Formula	Space group	Functional	Calculated bandgap energy [eV]
tetragonal scandium palladium germanide (Sc5PdGe4)	P4/mmm	PBEsol+DMFT	0.0